Computed values

1. TiSiC₂ [P6₃mc]: GGA-PBE (remark: doubtful) effective mass of electrons 0.78 m_0
2. Mn₃Ni₅ [Im-3m]: GGA-PBE total magnetic moment per atom 1.75 μ_B/atom
3. LaAlRu [Imma], (001)-plane biaxial strain: +2.25%: GGA-PBE atomic volume 20.7 Å³/atom
4. BaCaRu2O6 [P4/mmm]: SevenNet-l3i5 (machine-learned potential) compression modulus 156 GPa
5. manganous iodide, two-dimensional structure: MS2 m_h* (harmonic average over directions) 0.590 m_0, maximum local spin moment 4.423 μB
6. lithium orthotitanate [Cmcm], uniaxial [001] strain of -1%: rigid-ion Morse (force field) energy difference ΔE with respect to the unstrained lattice 0.415 meV atom⁻¹, applied uniaxial stress (σ > 0 for tension) -1.307 GPa
7. Ga₂AlN₃ [P3m1], biaxially strained by +2.4% in the (10-10) plane, cell otherwise fixed: PET-OMAD-S (machine-learned potential) energy difference ΔE with respect to the unstrained lattice 16.87 meV atom⁻¹, average in-plane stress (tensile positive) 9.655 GPa
8. ordered In₀.₅Al₀.₅As₀.₅Sb₀.₅ [R3m]: MACE-MPA-0 (machine-learned potential) E_f -0.23 eV per atom
9. ZrNb2WN4 [Cm]: MACE-MPA-0 (machine-learned potential) E_f -0.88 eV per atom
10. rutile tin(IV) oxide, uniaxial [100] strain of +1%: HSE06@PBE calculated minimum direct band gap 2.705 eV [observed: unstrained SnO2 (rutile, P42/mnm): band gap = 3.5 eV]
11. SnSeTe [P3m1]: PBE+D3(BJ) calculated density 6.613 g/cm³, mean nearest-neighbour (NN) spacing 2.870 Å, a-axis lattice constant 4.079 Å, lattice parameter c 17.00 Å, mean distance between the tin site and the 6 closest atoms 2.897 Å
12. Hg4MgSeTe4 [R3m]: r²SCAN+D3(BJ) atomic volume 33.3 Å³/atom
13. B2 NiAl [Pm-3m]: GGA-PBEsol D(E) averaged from about 0.2 eV below to about 0.2 eV above E_F 0.410 states/eV per atom, mean magnitude of the group velocity on the Fermi surface 7.079 10⁵ m/s
14. HfMoN₂ [P-6m2]: MACE-MPA-0 (machine-learned potential) atomic volume 12.4 Å³/atom
15. Ba₂ZrSnO₆ [Fm-3m]: GGA-PBEsol effective mass of electrons 0.46 m_0
16. Na₂HgSn [F-43m]: PET-OMAD-S (machine-learned potential) lowest q = 0 optical phonon frequency ν_opt (minus sign if imaginary) 71.54 cm^-1